Simulation summary

zinc-blende GeSi [F-43m], Rh on Si's site, ordered model, neutral, 1 unpaired electron
functional: r²SCAN
remark: rough, as its electronic state depends on the k-points
distance from Rh to Ge (the 3 nearest Ge): 2.38 Å
stretching force constant between Rh and Ge (the 3 nearest Ge): 8.6 eV/Å²
distance from Rh to Ge (the 4th nearest Ge): 2.39 Å
stretching force constant between Rh and Ge (the 4th nearest Ge): 8.3 eV/Å²